DFT results

Crystal	Case	Functional	Remark	Result
SiO2 on Si(001) (model 2)	O atom (bonded to 2 Si at 1.62 to 1.63 Å with an angle of 139°; 3.3 Å from the defect's centre; 1.6 Å into the amorphous SiO2 from the interface) at a Si dangling bond (backed by three Si, a centre of the Pb family) (charge 0; spin moment 1 μB; 1.3 Å into the Si from the interface) in a stack	PBEsol ΔSCF on HSE06 geometries	atoms' shifts narrowly missed their lab check; one small model of the interface; the mean of any spin-split line	O 1s XPS peak shift toward higher binding energy from the average position inside the amorphous SiO2 before the defect is introduced -0.69 eV
Al-doped HfO2/SiO2 on Si(001)	O atom (bonded to 1 Si at 1.60 Å and 1 Hf at 1.99 Å with an angle of 129°; 2.4 Å into the amorphous SiO2 from the SiO2/HfO2 interface nearest the channel's upper face) in a stack	r2SCAN ΔSCF on HSE06 geometries	atoms' shifts narrowly missed their lab check; one small model of the interface	O 1s BE shift (vs. mean line inside the a-SiO2 on top of the channel) -1.33 eV
SiO2/Si0.75Ge0.25(110) strained to Si	O atom (bonded to 2 Si at 1.62 Å with an angle of 147°; 1.6 Å from the defect's centre; 1.9 Å into the amorphous SiO2 from the interface) at a Si dangling bond (backed by two O and one Si) (charge 0; spin moment 1 μB; 1.4 Å into the amorphous SiO2 from the interface) in a stack	HSE06 ΔSCF	atoms' shifts narrowly missed their lab check; one small model of the interface; the mean of any spin-split line	O 1s XPS peak shift toward higher binding energy from the average position inside the amorphous SiO2 before the defect is introduced -0.81 eV
clean Si(100)-p(2×2) with buckled dimers	O atom (bonded to C, and to Si of the surface; O-C 1.20 Å, O-surface Si 1.95 Å) of intact adsorbed Cr(CO)6, surface coverage 0.85 nm⁻²	PBEsol ΔSCF on r2SCAN+rVV10 geometries	not checked against measurements; less sure, as electrons probably drifted into a level that the hole pulls down	O 1s core-level shift (CLS) from the line of O bound to C in gas-phase Cr(CO)6 -1.17 eV
pristine α-Al2O3(0001)	O atom (bonded to C and Si; one of 3 alike) of intact adsorbed Si(OEt)4, surface coverage 0.73 nm⁻²	HSE06 ΔSCF on r2SCAN+rVV10 geometries	not checked against measurements	ΔE_B(O 1s) relative to O bound to C and Si in gaseous Si(OC₂H₅)₄ 0.46 eV
TiN(001)/amorphous SiO2/TiN(001) with an excess of 1.7 O atoms nm⁻²	O atom (bonded to 1 Si at 1.63 Å and 1 Ti at 1.89 Å with an angle of 103°; 3.0 Å from the defect's centre; 2.1 Å into the amorphous SiO2 from the electrode's outer plane) at C on O's site (2.7 Å into the amorphous SiO2 from the electrode's outer plane) in a stack	LAK ΔSCF on r2SCAN geometries	atoms' shifts narrowly missed their lab check; one small model of the interface; atoms move off their sites; the shift's zero is unsure by a few tenths of an eV	ΔBE(O 1s) vs. the defect-free a-SiO2 average at 3–5.5 Å from the metal -2.42 eV
silanol-terminated SiO2 (α-cristobalite, (101) face) with 4.9 single ≡Si–OH sites per nm²	O atom (in Cl3H2HfO3Zr; bonded to Zr and Hf) of the adsorbed product of the step Hf-O-H* + ZrCl4 → Hf-O-ZrCl3* + HCl (earlier: HfCl4 binds at O-H and loses Cl as HCl, then H2O replaces the grafted group's Cl with OH, releasing HCl (three times)), surface coverage 0.61 nm⁻²	HSE06 ΔSCF on r2SCAN+rVV10 geometries	not checked against measurements; the product may have lower forms	ΔE_B(O 1s) relative to O bound to 2 H in H2O(g) -3.47 eV
amorphous In-Ga-Zn oxide (In:Ga:Zn = 2:1:1)	O atom (neighbours Zn at 1.96 Å (which has 4 O), Zn at 1.98 Å (4 O), In at 2.25 Å (5 O), In at 2.29 Å (6 O); 2.46 Å from the defect) at interstitial H (charge -1; as H on metal; nearest metals Zn at 1.6 Å, In at 2.1 Å, Ga at 2.7 Å, Zn at 2.8 Å and In at 3.2 Å)	LAK ΔSCF on r2SCAN geometries	not checked against measurements; a learned potential made the glass; usually not the lowest form at this charge; without the cell's charged background, about 0.2 eV higher per unit of positive charge	oxygen 1s core-level binding energy minus its mean value in the film without defects -0.36 eV
amorphous InGaZnO4	O atom (neighbours Ga at 1.79 Å (which has 4 O), Ga at 1.80 Å (4 O); 2.88 Å from the defect) at an O vacancy holding one H (charge -1; as H on metal; the missing O was bonded to 1 In, 1 Ga and 1 Zn; nearest metals Zn at 2.0 Å, In at 2.1 Å, Ga at 2.2 Å, Ga at 2.6 Å and Ga at 2.9 Å)	r2SCAN ΔSCF	not checked against measurements; a learned potential made the glass; it may ionize in a larger cell; metals trap two of the electrons, and in HSE06 such forms are almost never as stable as charge +1; without the cell's charged background, about 0.2 eV higher per unit of positive charge	oxygen 1s core-level binding energy minus its mean value in the film without defects -0.46 eV
amorphous In-Ga-Zn oxide (In:Ga:Zn = 2:3:1)	O atom (of a hydroxyl; neighbours Ga at 1.85 Å (which has 4 O), In at 2.21 Å (6 O); H at 1.000 Å; 1.0 Å from the defect) at interstitial H (charge +1; as a hydroxyl; nearest metals Ga at 2.4 Å, In at 2.6 Å, In at 2.9 Å, Zn at 3.0 Å and Ga at 3.1 Å)	HSE06 ΔSCF on r2SCAN geometries	a learned potential made the glass; includes a lasting rearrangement of the glass; without the cell's charged background, about 0.2 eV higher per unit of positive charge	oxygen 1s core-level binding energy minus its mean value in the film without defects 1.07 eV
o-Hf0.5Zr0.5O2(100)/a-SiO2 heterostructure	O atom (bonded to 1 H at 0.97 Å, 2 Hf at 2.21 to 2.26 Å and 1 Zr at 2.39 Å; bonded to the added H; 3.2 Å into the orthorhombic Hf0.5Zr0.5O2 from the interface) at interstitial H (charge +1; 4.0 Å into the orthorhombic Hf0.5Zr0.5O2 from the interface) in a stack	r2SCAN ΔSCF on HSE06 geometries	atoms' shifts narrowly missed their lab check; one small model of the interface; the alloy is an ordered stand-in	core-level O 1s binding-energy shift (relative to the mean line inside the orthorhombic Hf0.5Zr0.5O2 without the defect) 2.22 eV
Y2O3(111) (bixbyite, hydroxylated, bridging OH: 3.1 nm⁻²)	O atom (in ClMoO2; bonded to Mo, and to Y of the surface; one of 2 alike) of the adsorbed product of the step O-H* + MoO2Cl2 → O-MoO2Cl* + HCl, surface coverage 0.52 nm⁻²	PBEsol ΔSCF on r2SCAN+rVV10 geometries	not checked against measurements; the product may have lower forms; less sure, as electrons probably drifted into a level that the hole pulls down	O 1s core-level shift (CLS) from the line of O bound to Mo in gas-phase MoO2Cl2 -2.68 eV
H:Si0.5Ge0.5(100)-(2×1) with both atoms of every dimer singly H-terminated	O atom (in C2H2F3O2; bonded to H and C) of reacted CF3COOH (turned into C2H2F3O2 (with H from the slab, on Si)), surface coverage 0.82 nm⁻²	PBEsol ΔSCF on r2SCAN+rVV10 geometries	not checked against measurements; one random arrangement of the alloy; other products may be lower	O 1s CLS vs. gaseous CF3COOH (O site bonded to H and C) -3.36 eV
a-HfO2/a-InGaZnO4 stack	O atom (bonded to 2 Zn at 1.85 to 1.87 Å and 1 In at 2.01 Å; 3.8 Å from the defect's centre; at the interface) at an O vacancy with added F (charge +1; 0.8 Å into the amorphous InGaZnO4 from the interface) in a stack	PBEsol ΔSCF on HSE06 geometries	atoms' shifts narrowly missed their lab check; one small model of the interface; includes a wider rearrangement of the stack; atoms move off their sites	O 1s XPS peak shift toward higher binding energy from the average position inside the amorphous InGaZnO4 before the defect is introduced -0.31 eV; initial-state contribution to the O 1s core-level shift relative to the mean line position inside defect-free amorphous InGaZnO4 -0.39 eV; O 1s CLS, screening part (ref. mean line inside defect-free a-InGaZnO4) 0.08 eV
amorphous In-Zn-O with In:Zn = 1:3	O atom (neighbours Zn at 1.95 Å (which has 4 O), Zn at 2.13 Å (4 O), In at 2.18 Å (5 O), In at 2.30 Å (6 O); 2.21 Å from the defect) at an O vacancy (charge +2; the missing O was bonded to 1 In and 4 Zn; nearest metals Zn at 2.0 Å, Zn at 2.0 Å, In at 2.3 Å, Zn at 2.8 Å and Zn at 2.9 Å)	LAK ΔSCF on r2SCAN geometries	not checked against measurements; a learned potential made the glass; without the cell's charged background, about 0.2 eV higher per unit of positive charge	oxygen 1s core-level binding energy minus its mean value in the film without defects 0.27 eV
clean Ru(0001)	O atom (in C4CrO4; bonded to C, and to Ru of the surface; O-C 1.21 Å, O-surface Ru 2.24 Å) of reacted Cr(CO)6 (split into C4CrO4 (on Ru) and 2 × CO (on Ru)), surface coverage 0.99 nm⁻²	r2SCAN ΔSCF on r2SCAN+rVV10 geometries	not checked against measurements; other products may be lower	O 1s XPS chemical shift referenced to O bonded to C in the free Cr(CO)6 molecule after addition of the adsorbate-free surface's work function -3.52 eV; initial-state contribution to the O 1s core-level shift relative to O bonded to C in gas-phase Cr(CO)6, with the work function of the adsorbate-free surface added -0.49 eV; final-state effect on the O 1s core-electron binding energy shift from O bonded to C in gaseous Cr(CO)6, with energy scales aligned by adding the adsorbate-free surface's work function -3.03 eV